Q: What does r2SCAN meta-GGA give for InAl4P4As [R3m, no. 160] ([1-100] axis strained uniaxially by -1%)?
A: The static dielectric constant is 10.

Q: What does SevenNet-l3i5+D3(BJ) (machine-learned potential) give for HfZr2SiC4 [P3m1, no. 156] ((11-20) in-plane biaxial strain of -0.75%)?
A: The energy relative to the unstrained cell is 1.042 meV/atom and the mean in-plane stress, positive in tension is -1.469 GPa.

Q: What does GLLB-SC give for Mg2SeTe [I-42d, no. 122] (+1.5% (100) biaxial strain, out-of-plane dimension fixed)?
A: The calculated band gap is 4.4 eV.

Q: What does HSE06 hybrid DFT give for Co2Al2SnSi [Imma]?
A: The formation energy is -0.2 eV per atom.

Q: What does AM05 give for Al5Si [P-62m, no. 189]?
A: The density of states within about 0.2 eV of the Fermi level is 0.450 states/eV per atom.

Q: What does PET-OMat-S (machine-learned potential) give for RbSrCaO6I [R3] (at 5 GPa)?
A: The volume is 16 Å³ per atom.

Task: estimate the DFT-LDA result for NiPd4Al5 [P4/mmm, no. 123] (in the NiCu4Al5 lattice).
Answer: density of states within about 0.2 eV of the Fermi level 0.315 states/eV per atom

Q: What does rev-vdW-DF2 give for RuRhCdSn [F-43m]?
A: The lowest optical phonon at the zone centre (negative if imaginary) is 151.2 cm⁻¹.